{"formula": "beta1-AlCu3", "case": "Zr_{Al} center, 1 in 8", "xc": "DFT-r2SCAN", "density of states within about 0.4 eV of the Fermi level [states/eV per atom]": 0.328}
{"formula": "ordered ScSe0.5S0.5", "sg": "R3m", "xc": "DFT (LDA)", "remark": "doubtful: the average over energy may be far from the value at the Fermi level itself, and can even change the other way", "density of states within about 0.4 eV of the Fermi level [states/eV per atom]": 0.371}